We ran DFT (r2SCAN) on triclinic LaBrClI (P-1) and found that its heat of formation is -2.39 eV atom⁻¹. We ran DFT (r2SCAN) on Ba3SrMn2O6 (C2) and found that its ρ_calc is 5.862 g/cc, its mean nearest-neighbour distance is 2.195 Å, its a-axis lattice constant is 5.524 Å, its cell parameter along the b axis is 13.11 Å, its unit-cell parameter c is 5.523 Å and its conventional unit-cell parameter β is 92.59 deg. We ran DFT (r2SCAN) on Hg2Sn2S3Te (P4mm) and found that its ρ_calc is 7.109 g/cc, its mean nearest-neighbour distance is 2.754 Å, its a-axis lattice constant is 4.048 Å, its unit-cell parameter c is 12.29 Å and its mean distance between the Sn site and its first-shell neighbors is 2.850 Å. When monoclinic TaF3Br (C2/m) is calculated with HSE06+D3(BJ), the lowest zone-center optical phonon frequency (negative if imaginary) is 40.50 cm-1. We ran DFT-PBEsol on orthorhombic Al6RuRh5 (Cmmm) and found that its density of electronic states g(E) within roughly 0.4 eV on either side of the Fermi level is 0.179 states/eV per atom, its G_Hill is 123.7 GPa, its VRH Young's modulus is 311.5 GPa, its Poisson's ratio (Hill) is 0.259, its longitudinal sound velocity vl (polycrystalline) is 6.803 km s⁻¹ and its polycrystalline shear wave velocity is 3.881 km s⁻¹. When tetragonal CHN (I4mm) is calculated with vdW-DF-cx (remark: without LO-TO splitting), the top zone-centre optical mode is 2884 cm-1. When tetragonal AuCuBa4Sb2 (P4/mmm) (keeping the Ba4CuAuAs2 lattice) is calculated with hybrid DFT (HSE06), the calculated band gap is 0.59 eV. We ran DFT (r2SCAN) on monoclinic Cu2GeSeS2 (Cc) and found that its G_Hill is 34.32 GPa, its VRH Young's modulus is 89.56 GPa, its Poisson's ratio (Hill) is 0.305, its longitudinal sound velocity vl (polycrystalline) is 4.984 km s⁻¹ and its polycrystalline shear wave velocity is 2.642 km s⁻¹. We ran SCAN on Ca2MgNi4Al3 (P-4m2) (+0.8% uniaxial strain along [001]) (remark: doubtful) and found that its density of electronic states g(E) within roughly 0.2 eV on either side of the Fermi level is 0.567 states/eV per atom. We ran hybrid DFT (HSE06) on tetragonal GaNa2H5 (P4/mmm) (keeping the Na2AlH5 lattice) and found that its calculated band gap is 1.39 eV. When trigonal FeLuKCl6 (P312) is calculated with DFT (r2SCAN), the largest atomic spin magnetic moment is 3.610 μ_B. When Ba3La4O9 (R3) is calculated with evGW0@r2SCAN, the calculated minimum direct band gap is 4.501 eV. We ran DFT (r2SCAN) on hexagonal SnZr4C2Se (P-6m2) (ε_biax = -0.75% in the (0001) plane) and found that its perpendicular strain ε⊥ along the (0001) normal is 0.503 %. When monoclinic Al5AgNi2 (P2) is calculated with DFT (LDA), the density of electronic states g(E) within roughly 0.2 eV on either side of the Fermi level is 0.334 states/eV per atom. We ran DFT-PBEsol on orthorhombic Co2Ru3Cr (Amm2) and found that its density of electronic states g(E) within roughly 0.2 eV on either side of the Fermi level is 1.045 states/eV per atom. When Ti2Co3NiSiGe3 (P1) (+1% uniaxial strain along [100]) is calculated with MACE-MPA-0 (machine-learned potential), the strain energy per atom is 0.992 meV per atom and the σ_uniaxial (tensile > 0) is 2.243 GPa. When monoclinic NiPd2IrSi4 (Pm) is calculated with hybrid DFT (HSE06), the density of electronic states g(E) within roughly 0.2 eV on either side of the Fermi level is 0.164 states/eV per atom. When V2NbCo3 (P4/mmm) is calculated with SevenNet-0 (machine-learned potential) (remark: doubtful: it relaxed to a cell whose proportions differ from the given one's by over 8%), the C44 is 59.84 GPa, the Poisson's ratio (Hill) is 0.426, the longitudinal sound velocity vl (polycrystalline) is 4.950 km s⁻¹, the polycrystalline shear wave velocity is 1.774 km s⁻¹ and the θD from the mean sound velocity is 258.4 K. We ran DFT-PBEsol on tetragonal NiCo2Fe5 (I4/mmm) (ε_biax = +2% in the (001) plane) and found that its density of electronic states g(E) within roughly 0.2 eV on either side of the Fermi level is 0.886 states/eV per atom, its spin polarisation near the Fermi level is -64.21 %, its largest atomic spin magnetic moment is 2.661 μ_B, its strain energy per atom is 5.863 meV per atom and its half-trace of the in-plane stress tensor (compression negative) is 4.524 GPa. We ran PET-MAD-S 1.6+D3(BJ) (machine-learned potential) on C2H4Sb4 (Cc) and found that its mean atomic volume is 20.1 Å³/atom. We ran r2SCANh on monoclinic Sn3CdMg2O6 (Cm) (+6.75% shear, axes [100] and [010]) and found that its calculated band gap is 2.53 eV. We ran GFN1-xTB (tight binding) on rhombohedral Sn2Mo15Se19 (R-3c) and found that its mean atomic volume is 22.5 Å³/atom. We ran DFT-PBEsol on tetragonal LiMgP (P4/nmm) and found that its lowest zone-center optical phonon frequency (negative if imaginary) is 161.0 cm-1. We ran DFT (r2SCAN) on Pb3SSe2 (P-3m1) (-0.75% biaxial strain in the (0001) plane) and found that its mean atomic volume is 28.3 Å³/atom.